At the r2SCAN+D3(BJ)-ATM level, Sc3Cu2Zn in P4/mmm, #123 shows a density of states within about 0.2 eV of the Fermi level of 0.623 states/eV per atom.
At the HLE17 level, NaSnP in R3m, #160 shows a mean electron mass of 0.32 m_e.
At the r2SCAN level, ordered Sr1.5Ca1.5Ga2As4 in C2, #5 shows a mean electron mass of 0.36 m_e.
At the LAK level, ZnGa2SnN4 in I-42m shows a calculated smallest direct gap of 1.467 eV.
According to r2SCANh, CdHg3Zn2Se6 in P3m1, #156 (on the lattice of CdHg3Zn2S6) has a calculated smallest direct gap of 0.915 eV.
According to HSE06, BaZn2Ni in R3m has an energy of formation of -0.18 eV/atom.
At the PET-OMAD-S (machine-learned potential) level, In3BN2SbP in Cm, #8 (remark: without LO-TO splitting) shows a top optical phonon of 851 cm-1.
At the r2SCAN level, RhZr2 in I4/mcm shows a volume of 19.9 Å³/atom.
According to GLLB-SC, SrAl4S7 in C2/c (+2% uniaxial strain along [010], other dimensions held) has a calculated smallest direct gap of 5.046 eV.
According to r2SCAN, In4Ga2P3As3 in Pmm2, #25 has a hole mass (harmonic mean over directions) of 0.124 m_e.
At the HISS level, BaAuGa3 in I4mm shows a calculated band gap of 0.00 eV.
According to N12, ordered Mg0.2Hg0.8S0.2Te0.8 in I-4m2, #119 has a shear modulus (Hill average) of 13.51 GPa, a Young's modulus (Hill average) of 36.35 GPa, an elastic constant C11 of 63.78 GPa, an elastic constant C12 of 21.85 GPa, an elastic constant C13 of 33.42 GPa and an elastic constant C33 of 48.71 GPa.
According to LDA, Cd2MgSe2Te in Immm, #71 (on the lattice of Pb2MgSe2Te) has a density of states within about 0.2 eV of the Fermi level of 0.192 states/eV per atom.
At the OFR2 level, Y3AuAl3Ge2 in P-62m, #189 shows an energy of formation of -0.78 eV/atom.
According to SCAN, Ti4N in Pm-3m (on the lattice of Zr4N) (remark: doubtful: the cells may be in different spin or electronic states, so their differences needn't come from the stated change) has a density of states within about 0.2 eV of the Fermi level of 1.060 states/eV per atom.
According to PBEsol, ordered Hf0.5Ti0.5N in Pmma, #51 has a bulk modulus of 280 GPa.
According to HSE06, AgZn2AlS4 in I-42m has a calculated band gap of 3.06 eV.
According to HSE06, ordered Mg0.5Hg0.5Se in P-4m2, #115 (+1.2% biaxial strain in the (001) plane) (remark: without LO-TO splitting) has a top optical phonon of 274 cm-1.
According to PBEsol, RaMgBiH in P3m1, #156 has a mean electron mass of 0.23 m_e.
According to GFN1-xTB (tight binding), Sn2GeSi in C2 has an elastic Debye temperature of 246.2 K.
At the LDA level, HfZrMoN2 in R3m, #160 shows a calculated band gap of 0.00 eV.
At the r2SCAN level, ordered Ga0.5Al0.5P0.75Sb0.25 in R3m, #160 (remark: without LO-TO splitting) shows a top optical phonon of 455 cm-1.
At the PBEsol level, magnesium dioxide in Pa-3, #205 (-1.5% biaxial strain in the (001) plane, other dimensions held) shows a static permittivity of 6.2.
According to MS0, Al4P2BiSb in P-4m2, #115 has a volume of 25.3 Å³/atom.